Computed values

Calculations on K3Sc(BO3)2 in Pnnm with r²SCAN0 yield a calculated bandgap of 5.99 eV.

Calculations on Ti5Nb2O14 in Cmmm with HSEsol yield a calculated bandgap of 0.58 eV.

With HSE06, we obtain for CaMn2As2 in P-3m1 a calculated bandgap of 0.99 eV.

Calculations on Ca3GaAs3 in Pnma with HSE06 yield a calculated bandgap of 1.03 eV.

Calculations on CuGeAsS in R3m with HSE06 yield a calculated bandgap of 0.34 eV.

Calculations on CdZn2Se3 in Cc with DD-RSH-CAM with spin-orbit coupling yield a calculated bandgap of 2.46 eV.

Calculations on Co3Cr4(PO4)6 in P-1 with HSE06 yield a calculated bandgap of 3.98 eV.

With HSE06+D3, we obtain for CdS in P6222 a calculated bandgap of 1.62 eV. When CdS (phase not stated) is measured, the band gap is 2.42 eV (direct, bulk).

With r²SCAN+rVV10, we obtain for AuAlSe2 in I-42d a calculated bandgap of 0.62 eV.

Calculations on Sc2Zr2O7 in Fd-3m with DD-r²SCANH with spin-orbit coupling yield a calculated bandgap of 3.95 eV.

With r2SCAN, we obtain for AgV2O6 in P-1 a calculated bandgap of 0.38 eV.

With HSE06, we obtain for NOBr in Pnma a calculated bandgap of 2.43 eV.